Simulation summary

SbSI (C2/m) | optB86b-vdW | density ρ 4.82 g/cm³ [measured: SbSI (phase not stated): density 5250 kg/m³ (273 K)]
Ta2AuBe2 (Immm) | r²SCAN | formation energy per atom -0.22 eV/atom
ThP2 (Pnma) | r2SCAN+rVV10 | calculated bandgap energy 0.00 eV
Mg3Ga2As4 (C2) | r2SCAN+rVV10 | formation energy per atom -0.51 eV/atom
LiCaSb (Pnma) | r²SCAN | electron effective mass for density of states calculations 0.83 m0 | minimum directional electron effective mass 0.23 m0 | largest principal value of the conduction-band effective mass tensor 1.06 m0 | interband spacing to the next-higher band at the electron band edge 0.59 eV | hole density-of-states effective mass 0.35 m0 | m_h* along the lightest direction 0.15 m0
orthorhombic Li3VF6 | derived from harmonic phonons (r2SCAN+U, with PBEsol+U's Born charges) | C_V/V (r2SCAN+U, harmonic, T = 298 K) 3.36 MJ/(m³·K)
CaRhGeSi (Cmcm) | r²SCAN | density ρ 5.31 g/cm³ | atomization energy per atom 4.70 eV/atom | density of states at the Fermi energy 0.383 per eV per atom
ordered K0.5Na0.5BeF3 (P1) | r2SCAN, of the electrons alone, at long wavelengths | birefringence 0.007 | optical refractive index 1.327